Simulation summary

## orthorhombic TaNb2N3 in Pmn21, orthorhombic
r²SCAN results
unit cell dimension a: 2.948 Å
b: 8.643 Å
unit-cell parameter c: 5.108 Å
mass per unit volume: 10.43 g/cm³
average nearest-neighbor distance: 2.223 Å
minimum distance from Nb to its nearest neighbors: 2.225 Å

## Si2N2O in Cmc21, -1.6% biaxial strain in the (001) plane
GGA-PBEsol results
remark: doubtful
hole eff. mass (directional harmonic avg.): 3.485 m0

## cubic perovskite RbZnF3
GGA-PBE results
static dielectric constant ε0: 8.9

## W in Im-3m
GGA-PBE results
compression modulus: 304 GPa
measured: bulk modulus 311 GPa (293 K)

## Tl3AsSe2S in Cm, +1.5% biaxial strain in the (001) plane
GGA-PBEsol results
theoretical E_gap: 0.29 eV

## monoclinic MoMnN in P2/c, monoclinic
PET-OMat-S (machine-learned potential) results
Hill-averaged shear modulus GH: 88.69 GPa
isotropic Young's modulus in the Voigt–Reuss–Hill (VRH) scheme: 224.5 GPa
maximum zone-centre phonon frequency ω_max of the modelled cell: 602.1 cm-1
energy difference ΔE with respect to the I-4m2 ordered configuration: -26.39 meV per atom
Poisson's ratio (Voigt–Reuss–Hill average): 0.266
longitudinal wave velocity of the polycrystalline aggregate: 5.812 km s⁻¹

## tetragonal CaSnGe2 in P4/mmm, tetragonal
PET-OMAD-S (machine-learned potential) results
lowest zone-centre optic mode frequency (negative when imaginary): -60.55 cm-1

## orthorhombic VOSe in Cmmm, orthorhombic
GGA-PBE results
remark: doubtful: it includes the strain energy of another functional's geometry
E_form: -1.36 eV atom⁻¹

## trigonal Ge2Sb2Te5
rVV10 results
theoretical Eg (direct): 0.367 eV
measured: optical gap 0.5 eV (hexagonal)

## orthorhombic SrPbTi2O6 in Amm2, orthorhombic
GGA-PBE results
V/N: 12.7 Å³ per atom

## monoclinic Cd2ZnTe3 in Cm, monoclinic, -1% uniaxial strain along [001]
GGA-PBE results
V/N: 33.8 Å³ per atom

## TiSiC2 in P3m1, -2% biaxial strain in the (0001) plane
GGA-PBE results
unit cell dimension a: 3.184 Å
unit-cell parameter c: 5.266 Å
mass per unit volume: 3.591 g/cm³
average nearest-neighbor distance: 1.918 Å
minimum distance from C to its nearest neighbors: 1.892 Å
maximum distance from C to its first-shell neighbors: 2.121 Å

## monoclinic ordered In0.75Al0.25N in Pm, monoclinic, +2% uniaxial strain along [100], other dimensions held
PBE0@PBE results
theoretical Eg (direct): 1.826 eV

## SnSi2Ge3 in I-4m2
r²SCAN results
E_form: 0.07 eV atom⁻¹

## gamma-Si3N4, +1.5% biaxial strain in the (001) plane
r²SCAN results
strain energy: 6.937 meV per atom
average in-plane normal stress (+ tensile, − compressive): 8.761 GPa

## AgFe2Co3O8 in R3m
PBE+U results
net magnetization: 0.00 μB per atom

## monoclinic NaLiAl2O4 in C2/m, monoclinic, +3.6% shear strain between [001] and [010]
revPBE results
theoretical Eg (direct): 5.749 eV

## rhombohedral PbSi4C3Ge2 in R3m, rhombohedral
LDA results
remark: doubtful: it includes the strain energy of another functional's geometry
E_form: 0.13 eV atom⁻¹

## CdZnSe2 in R3m, +3% biaxial strain in the (0001) plane
SevenNet-l3i5 (machine-learned potential) results
strain energy: 12.32 meV per atom
average in-plane normal stress (+ tensile, − compressive): 2.410 GPa

## monoclinic IrPdNi2Si4 in Pm, monoclinic
PET-OMat-S (machine-learned potential) results
V/N: 13.5 Å³ per atom

## orthorhombic NaLiMn2S4 in Pmm2, orthorhombic, +0.5% biaxial strain in the (001) plane
GGA-PBE results
remark: not the ground state
net magnetization: 0.99 μB per atom

## GeTe, 2D sheet
GGA-PBE results
ionization potential: 4.24 eV

## ordered SnS0.5Se0.5, 2D sheet, on the lattice of Pb2SSe
PET-OMAD-S (machine-learned potential) results
remark: without LO-TO splitting
highest phonon wavenumber at q = 0 (without LO–TO splitting): 273 cm-1

## trigonal PbSiC2 in P3m1, trigonal, on the lattice of SnSiC2
GGA-PBE results
average nearest-neighbor distance: 1.981 Å
mean distance between the lead site and the 4 closest atoms: 2.159 Å

## orthorhombic Ge2N2O in Cmc21, orthorhombic, +2.4% uniaxial strain along [001]
PBE+D3 results
remark: doubtful
hole eff. mass (directional harmonic avg.): 1.527 m0

## monoclinic Na2Ti7Cr2O19 in C2/m, monoclinic
PBE+U results
V/N: 11.8 Å³ per atom

## monoclinic In3GaTe2Se2 in Cm, monoclinic
PET-MAD-S 1.6+D3(BJ) (machine-learned potential) results
V/N: 31.6 Å³ per atom

## rhombohedral AgBiS2 in R-3m, rhombohedral, started as P-3m1
RPBE results
remark: doubtful: it includes the strain energy of another functional's geometry
E − E(R-3m): 0.31 meV per atom

## orthorhombic Cd2BeS2Se in Imm2, orthorhombic
GGA-PBEsol results
hole eff. mass (directional harmonic avg.): 0.326 m0
Hill-averaged shear modulus GH: 24.89 GPa
isotropic Young's modulus in the Voigt–Reuss–Hill (VRH) scheme: 66.36 GPa
Poisson's ratio (Voigt–Reuss–Hill average): 0.333
longitudinal wave velocity of the polycrystalline aggregate: 4.554 km s⁻¹

## trigonal GaSbBr in P-3m1, trigonal, on the lattice of GaSbI
r2SCAN+rVV10 results
N(E) within ~0.2 eV of EF: 0.446 states/eV per atom

## cubic BaZrO3 in Pm-3m, cubic, -2.25% biaxial strain in the (001) plane
GGA-PBEsol results
strain energy: 18.36 meV per atom
average in-plane normal stress (+ tensile, − compressive): -9.159 GPa

## trigonal Ga3P2As in P3m1, trigonal
GGA-PBE results
elastic stiffness constant C13: 30.85 GPa
elastic stiffness constant C33: 151.1 GPa
elastic stiffness constant C44: 42.24 GPa
Poisson's ratio (Voigt–Reuss–Hill average): 0.225
Vickers hardness predicted by an empirical model: 7.172 GPa
longitudinal wave velocity of the polycrystalline aggregate: 5.516 km s⁻¹